Calculated properties

formula; space group; functional; G_Hill [GPa]; aggregate Young's modulus Y (VRH) [GPa]; elastic modulus C11 [GPa]; elastic modulus C12 [GPa]; elastic modulus C13 [GPa]
BaSrTi₂O₆ (BST50); R3m; DFT-PBEsol; 63.85; 166.0; 285.5; 92.19; 58.29